First-principles data

A Zn atom (bonded to 5 O; to 4 O without the defect; 2.91 Å from the defect) at interstitial H (charge -1; as a hydroxyl; nearest metals Zn at 2.5 Å, Zn at 2.6 Å, In at 2.7 Å, In at 2.9 Å and Zn at 2.9 Å) in amorphous In-Ga-Zn oxide (In:Ga:Zn = 2:1:3) was studied in LAK on r²SCAN geometries (remark: such values missed their lab check; a learned potential made the glass; it may ionize in a larger cell; metals trap two of the electrons, and in HSE06 such forms are almost never as stable as charge +1), where its quadrupole coupling C_Q of ⁶⁷Zn equals 21.5 MHz.